First-principles data

Au1 Ni1 Sn3 (P2₁/c), (110) surface, 9.2 Å film by PBEsol -> mean density of states in a window of roughly ±0.2 eV centred on EF 0.395 states/eV per atom
B2 Cr1 Mo2 Ni1 (Pnc2) by HISS -> calculated band gap 0.00 eV
Ba2AuO4 (I4/mmm) by MACE-MPA-0 (machine-learned potential) -> E_form -1.72 eV atom⁻¹
ordered Rb₀.₅K₃.₅HClBr₂ (Cm) by HSE06 -> mixing energy relative to K₄HClBr₂ and Rb₄HClBr₂ in the P2/m structure 2.898 meV atom⁻¹
IrRh2Zn (I-4m2), (100) surface, 5.7 Å film by TM -> mean density of states in a window of roughly ±0.2 eV centred on EF 1.158 states/eV per atom
Ca2 Pt1 Si1 (P2₁/m) by AM05 -> mean density of states in a window of roughly ±0.4 eV centred on EF 0.543 states/eV per atom
Ge1 N4 Y2 Zn1 (Pm), arsenic dopant on a nitrogen site (next to 2 Ge), 1 in 16 by SevenNet-l3i5+D3(BJ) (machine-learned potential) -> energy of substitution -0.94 eV
orthorhombic SiS2 (Ibam) by r2SCAN -> calculated maximum gap around the Fermi energy 3.130 eV, calculated gap between the highest occupied and lowest unoccupied levels 3.130 eV
NiAs-type PtSn, germanium dopant on a tin site, 25% Ge by r2SCAN -> mean density of states in a window of roughly ±0.4 eV centred on EF 0.369 states/eV per atom
K4InBr5 (I4/m), (001) surface, 9.8 Å film by r2SCAN+D4 -> E_vac − E_CBM 1.65 eV
Au3 In1 Sb2 (I4/mmm), (110) surface, 8.4 Å film by PBEsol (remark: doubtful) -> mean density of states in a window of roughly ±0.2 eV centred on EF 0.422 states/eV per atom
S1 Se3 Sn1 Zr1 (Pm) by r2SCAN+D3(BJ) -> E_form -1.03 eV atom⁻¹
Ba5Nb4O15 (P-3m1) by r2SCAN -> E_form -3.27 eV atom⁻¹
Sb1 Sn1 Te3 (P2₁/m) by r2SCAN+rVV10 -> a 7.303 Å, length of lattice vector b 4.256 Å, c lattice constant 10.42 Å, theoretical density 6.388 g cm⁻³, ⟨dNN⟩ 2.999 Å, β angle of the conventional unit cell 90.62 deg
Ag3 O4 (P2₁/c), (010) surface, 9.2 Å film by MACE-MPA-0 (machine-learned potential) -> surface formation energy 0.74 J/m²
Co1 Ga1 Nb1 Rh1 (F4̄3m), (110) surface, 6.4 Å film by HSE06 -> mean density of states in a window of roughly ±0.2 eV centred on EF 0.311 states/eV per atom, spin polarisation of the electronic states near the Fermi level -5.37 %, highest spin magnetic moment among all atomic sites 1.788 μ_B
F6 Ga1 In1 Mn1 (P312), (112̄0) surface, 5.4 Å film by r2SCAN+rVV10 -> ionisation energy 5.83 eV
D019 MoCo3 (P63/mmc), Ir substituting for Mo, 1 in 6 by PBEsol -> energy of substitution 0.87 eV
Ba2LaZrO6 (C2/m), neutral Zr-on-Ba antisite, 30-atom cell by PBEsol -> mean density of states in a window of roughly ±0.4 eV centred on EF 0.634 states/eV per atom
Al1 B3 N4 (R3m), (112̄0) surface, 5.4 Å film by r2SCAN -> calculated band gap 3.64 eV
Ge2 Hf1, (100) slab, about 8 Å thick by r2SCAN -> workfunction 4.64 eV
Al1 Au3 Ga2, (001) slab, about 10 Å thick ({001} on the underlying tetragonal axes), with Ag for the outermost Au by PBEsol -> workfunction 3.75 eV
RuWO5 (Pmma), (110) surface, 4.0 Å film by LDA (remark: doubtful) -> workfunction 5.50 eV
Bi1 Ca1 Cu1 (Pnma), (010) surface, 11.5 Å film by PBEsol -> surface formation energy 0.77 J/m²